Computed values

Formula & Case & Theory & Remark & ⁶⁷Zn NMR quadrupolar coupling parameter C_Q [MHz] & η (EFG) \\
\hline
InGaZnO₄ quenched into the amorphous state at 3 K ps⁻¹ & Zn atom (bonded to 3 O; to 4 O without the defect; 1.93 Å from the defect) at an O vacancy (charge 0; the missing O was bonded to 2 Ga and 2 Zn; nearest metals Ga at 1.5 Å, Zn at 1.8 Å, Zn at 1.9 Å, Ga at 2.4 Å and Zn at 3.5 Å) & r2SCAN meta-GGA & such values missed their lab check; a learned potential made the glass & 23.8 & 0.49 \\